DD-PBE0 on HSE06 geometries run on GaN, Mn-on-Ga substitution adjacent to the N vacancy, q = +2, S = 3/2, approximate Cs symmetry (remark: may be spin-contaminated) finished: summed spin population Σρ(Ga) = -0.38 electrons, summed spin population Σρ(Mn) = 3.63 electrons, summed spin population Σρ(N) = -0.25 electrons